Formula; Space group; System; Method; Remark; Average electron effective mass [mₑ]; experiment
CdZn5S3Se3; P3m1; +0.75% shear strain between [1-100] and [11-20]; optB88-vdW; -; 0.11; -
Ti₂ZrSr₃O₉; P3̄m1, trigonal; -; DFT-LDA; -; 0.55; -
AlInO₃; R3c, rhombohedral; (0001) plane strained biaxially by +1%; GGA-PBEsol; -; 0.28; -
Ba₃GeSe₄; P4/mmm, tetragonal; lattice parameters set to Pb₃GeSe₄ values; GGA-PBEsol; -; 0.30; -
Ga2AlSbAs2; Cm; -; r²SCAN; -; 0.07; -
GeSc₂SeTe₃; Imm2, orthorhombic; -; GGA-PBE; -; 0.45; -
ordered BaZr₀.₅Ti₀.₅O₃; Fm3̄m, cubic; P = 2.5 GPa; GGA-PBE; -; 0.63; -
Sn3N4; P31c; -; GGA-PBEsol; -; 0.10; -
Zn₅MgO₆; Cm, monoclinic; +2.4% axial strain in the [001] direction; GGA-PBE; -; 0.18; -
Sr2HfSnO6; C2/m; at 4.5 GPa; optB88-vdW; doubtful; 0.50; -
MgSnSi2O7; C2; +2.25% shear strain between [001] and [010]; GGA-PBE; -; 0.45; -
HfSnSi2O8; Immm; -; LAK; -; 0.37; -
CaCO₃; Pnma, orthorhombic; +2.4% (001) biaxial strain, out-of-plane dimension fixed; PBE+D3; -; 1.40; -
Al₃La₃N₂O₆; Cm, monoclinic; -3% axial strain in the [010] direction; GGA-PBEsol; -; 0.47; -
AlInScN₃; P3̄m1, trigonal; P3̄m1-type order, 17% pairs of dissimilar atoms; GGA-PBEsol; -; 0.52; -
Mg3Zn5O8; P3m1; -; GGA-PBEsol; -; 0.25; -
Al₂YLaO₆; P3m1, trigonal; -; GGA-PBEsol; -; 0.41; -
beta-PbO; Pbcm, orthorhombic; shear strain of +4.5% between the [001] and [100] directions; PBE+D3(BJ); -; 0.31; -
high cristobalite (SiO₂); -; P = 4.5 GPa; GGA-PBEsol; -; 0.61; SiO2 (amorphous): electron mass = 0.5 m_e (film, tunnelling effective mass, thermally grown thin oxide, Fowler-Nordheim tunnelling)
SnSi5C6; P3m1; -; GFN1-xTB (tight binding); -; 0.84; -
Ba2LaSbO6; R-3; +2.25% shear strain between [1-100] and [11-20]; GGA-PBEsol; -; 0.59; -
ordered In₀.₅Ga₀.₅Se; I222, orthorhombic; -; RPBE; -; 0.45; -
ordered W₀.₂₅Mo₀.₇₅S₀.₇₅Se₁.₂₅; P3m1, trigonal; -; DFT-LDA; doubtful: the gap is so narrow that the bands may be inverted; 0.61; -
ZnSn3O4; P4mm; -; DFT-LDA; -; 0.57; -